First-principles data

We ran r²SCAN+rVV10//rev-vdW-DF2 on SiCl4 adsorbed on the mixed nickel/silicon-terminated (111) face of NiSi already carrying 7.8 nickel adatoms per square nanometer (1.16 nm² surface supercell) (remark: the same calculation in rev-vdW-DF2 missed its lab check on clean surfaces) and found that its adsorption energy ΔE_ads (exothermic negative) is -1.12 eV. When Ru(dmpd)2 adsorbed on Ru(0001) precovered with 5.0 H per nm² (1.59 nm² cell, dmpd: 2,4-dimethylpentadienyl) is calculated with r²SCAN+rVV10//rev-vdW-DF2 (remark: the same calculation in rev-vdW-DF2 missed its lab check on clean surfaces; the search may have missed a lower arrangement of the layer), the adsorption energy ΔE_ads (exothermic negative) is -1.81 eV and the adsorption energy relative to that on the clean surface (positive = destabilized) is 0.14 eV. We ran ωB97M-V//r²SCAN+rVV10 on octafluorocyclobutane adsorbed on chlorinated rutile TiO2(110), with 2.6 terminal Cl and 2.6 bridging Cl per nm² (molecularly adsorbed at 0.87 per nm²) (remark: not checked against measurements; depends on the slab's thickness) and found that its adsorbate binding energy E_b (more negative = stronger binding) is -0.72 eV. We ran r²SCAN+rVV10 on MoO2Cl2 on bare Ge(111)-(2×2) featuring adatoms and rest atoms (molecularly adsorbed at 0.60 per nm²) (remark: this method missed its lab check; partly dissociated, with a bond stretched by over 18%; a bond of the surface opens) and found that its adsorbate binding energy E_b (more negative = stronger binding) is -1.52 eV. When MeOH adsorbed on TiN(111), with a full layer of F in the places of the next N (coverage 1.08 per nm², intact) is calculated with r²SCAN+rVV10 (remark: not checked against measurements; an idealized termination), the adsorbate binding energy E_b (more negative = stronger binding) is -0.24 eV. We ran rev-vdW-DF2 on CH3C(CH3)NH/Ni2Al3(10-11) (Al-terminated) (remark: this method missed its lab check) and found that its adsorption energy ΔE_ads (exothermic negative) is -2.30 eV and its E_form (ref. CH4(g), NH3(g), H2(g)) is 0.83 eV. We ran optB88-vdW//rev-vdW-DF2 on MoO2F2 adsorbed on B-precovered Mo(110) with 23.2 B atoms per nm² (1.12 nm² surface supercell) (remark: the same calculation in rev-vdW-DF2 missed its lab check on clean surfaces) and found that its adsorption energy ΔE_ads (exothermic negative) is -1.90 eV. We ran optB88-vdW//rev-vdW-DF2 on SiCl4 on the Co/Si-terminated (100) surface of CoSi at an initial PF3 coverage of 3.4 nm⁻² (1.17 nm² surface supercell) (remark: the same calculation in rev-vdW-DF2 missed its lab check on clean surfaces) and found that its adsorption energy ΔE_ads (exothermic negative) is -0.86 eV and its adsorption energy relative to that on the clean surface (positive = destabilized) is -0.14 eV.